Calculated properties

Within r2SCAN, the (010) In6Ga2Bi surface (C2/m, no. 12) (4.7 Å thick film) is found to have an E_vac − EF of 3.9 eV.
Within r²SCAN+SOC, MoPd6Zn (P4/mmm, no. 123) is found to have an average DOS within approximately ±0.4 eV of the Fermi level of 0.572 states/eV per atom.
A platinum atom occupying a gold lattice site in BaAuGe (P213, no. 198) (doped with 25% platinum) was studied in HSE06, where its average DOS within approximately ±0.4 eV of the Fermi level equals 0.392 states/eV per atom.
A neutral Ni vacancy (4-fold site) in Ca2Ni3GaGe4 (P-4m2) (30-atom cell, from the pure elements) was studied in r²SCAN+rVV10, where its defect formation energy equals 0.7 eV.
Within PBEsol, the (010) Rb2TiF5 surface (Immm, no. 71) (12.6 Å thick film) is found to have an E_vac − EF of 3.0 eV.
Within HSE06, the (10-10) SrMgAu2Ga2 surface (P-3m1, no. 164) (7.7 Å thick film) (remark: doubtful: it includes the strain energy of another functional's geometry) is found to have an E_surf of 0.9 J m-2.
Within HSE06, Pb substituting for In in La2Sc2In2O (I4/mmm) (1 in 10) is found to have an average DOS within approximately ±0.4 eV of the Fermi level of 0.480 states/eV per atom.
SrPuO4 (R-3m, no. 166) was studied in r2SCAN, where its largest on-site spin moment equals 2.483 μ_B.
Within MACE-MPA-0+D3(BJ) (machine-learned potential), Ba2SrIn2AsP3 (Cm, no. 8) is found to have a mean atomic volume of 28 Å3/atom.
Within PBEsol, the neutral tin vacancy (site 1 of 4) in a sheet of MgSn4ZnO6 (36-atom cell, μi = μi(pure element)) is found to have a defect formation energy of 2.8 eV.
Within PBEsol, a sulfur atom occupying a tellurium lattice site in stannite Cu2HgSiTe4 (I-42m, no. 121) (substituted fraction x = 1/16) is found to have a ΔE_sub of -0.5 eV.
CoCu5Al (I4mm, no. 107) was studied in PBEsol, where its enthalpy of formation equals 0.0 eV atom⁻¹.
Within HSE06, the (11-20) surface of Ga2Al2NP3 (R3m) (3.7 Å film) is found to have an E_surf of 0.4 J m-2.
Within rVV10, the neutral zirconium vacancy in ZrBr2I2 (P-1, no. 2) (30-atom cell, μi = μi(pure element)) (remark: doubtful: it relaxed to a cell whose proportions differ from the given one's by over 8%) is found to have a defect formation energy of 6.9 eV.
Within r2SCAN, Pd2NiSb6 (P-31m) is found to have an average DOS within approximately ±0.2 eV of the Fermi level of 0.363 states/eV per atom.
A beryllium atom occupying a germanium lattice site in Hf2Ge (I4/mcm, no. 140) (substituted fraction x = 1/8) was studied in PBEsol, where its average DOS within approximately ±0.4 eV of the Fermi level equals 0.607 states/eV per atom.
Within PBEsol, a magnesium atom occupying a sodium lattice site in NaGaO2 (I-42d, no. 122) (substituted fraction x = 1/8) is found to have a ΔE_sub of 0.2 eV.
Sn substituting for In in Ti2InN (P63/mmc) (1 in 8) was studied in PET-OMAD-S (machine-learned potential), where its ΔE_sub equals -0.1 eV.
Within rev-vdW-DF2, the (100) ordered Ga0.2Al0.8N surface (I-4, no. 82) (13.9 Å thick film) (remark: doubtful: it includes the strain energy of another functional's geometry) is found to have an E_surf of 4.2 J m-2.
Within PBEsol, ordered HfTe1.5Se2.5 (Pm, no. 6) is found to have a theoretical band gap of 0.0 eV.
Neutral antisite gallium on the arsenic sublattice (site 2 of 2) in In6GaP5As2 (Cm, no. 8) (42-atom cell, μi = μi(pure element)) was studied in r2SCAN (remark: doubtful), where its defect formation energy equals 2.0 eV.
Within PBEsol, Zr6CrN7 (R-3m, no. 166) (remark: doubtful: it relaxed to a cell whose proportions differ from the given one's by over 8%) is found to have an average DOS within approximately ±0.4 eV of the Fermi level of 0.315 states/eV per atom, a spin polarisation of the electronic states near the Fermi level of -8.69 % and a largest on-site spin moment of 1.867 μ_B.
ordered Sn0.4Ge0.2Si0.4 (C2/m, no. 12) was studied in MS-B86bl (remark: doubtful), where its average DOS within approximately ±0.4 eV of the Fermi level equals 0.145 states/eV per atom.
The (100) surface of SiGe (Fmmm) (13.7 Å film, hydrogen-capped) was studied in PBEsol, where its ionization potential (IP) equals 4.4 eV.
Within HISS, AgCuO2 (P63/mmc) is found to have a largest on-site spin moment of 1.108 μ_B.
Within HSE03, a bismuth atom occupying a sulfur lattice site (next to 1 Sb) in a sheet of SbS2 (substituted fraction x = 1/20) (remark: doubtful: the cells may differ in a second way, such as a distortion that only some of them made, so their differences needn't come from the stated change) is found to have a conduction band minimum below the vacuum level of 4.6 eV.
The neutral silicon vacancy in Ta2Si (Pnma, no. 62) (24 atoms/cell) was studied in r2SCAN, where its average DOS within approximately ±0.4 eV of the Fermi level equals 0.409 states/eV per atom.
Within HSE06, Zr2Nb2BiSb (Cmcm, no. 63) is found to have a K0 of 132 GPa.
BaLaNiO4 (Cmcm, no. 63) was studied in PET-OMAD-S (machine-learned potential), where its mean atomic volume equals 14 Å3/atom.
Within PBEsol, the (11-20) LaNiGe surface (P63/mmc, no. 194) (6.2 Å thick film) is found to have an average DOS within approximately ±0.2 eV of the Fermi level of 1.116 states/eV per atom.
Within HSE06, a copper atom occupying a magnesium lattice site in MgZrN2 (Pnma, no. 62) (substituted fraction x = 1/8) (remark: doubtful) is found to have a theoretical widest band gap in the vicinity of the Fermi level of 1.873 eV.
Within HSE12s, the (11-20) RbBrF2 surface (R-3m, no. 166) (6.8 Å thick film) is found to have a conduction band minimum below the vacuum level of 2.1 eV.